Calculated properties

We ran QSGW on BaPb2S3 (C2/m) and found that its minimum direct band gap (QSGW) is 2.65 eV. When BiScO3 (R3c) is calculated with QSGW, the minimum direct band gap (QSGW) is 5.53 eV. We ran QSGW on Cs3RhClF5 (Cm) and found that its minimum direct band gap (QSGW) is 7.38 eV. When LaPtSb (F-43m) is calculated with QSGW, the minimum direct band gap (QSGW) is 0.68 eV.